Calculated properties

Formula  Theory  Aggregate shear modulus [GPa]  Young's modulus (isotropic average) [GPa]  Poisson's ratio of a randomly oriented polycrystal  C11 [GPa]  C12 [GPa]  C13 [GPa]
NaCl-type YbTe  PBE+D3  31.2  75.5  0.212  124  3.8  3.8
skutterudite CeFe4P12  DFT-PBEsol  143  338  0.184  385  74.6  74.6